DFT results

monoclinic In5GaAs2Sb4 in Cm, No. 8 | HISS+SOC | cell volume per atom: 31 A^3/atom
tetragonal LaPdZnGe2 in I-4m2, No. 119 | optB88-vdW | cell volume per atom: 20 A^3/atom
rhombohedral Al4P2AsSb in R3m, No. 160, (0001) in-plane biaxial strain of +3% | LDA | cell volume per atom: 24 A^3/atom
cubic K2YO6I in Fm-3m, No. 225 | HSE06 | cell volume per atom: 14 A^3/atom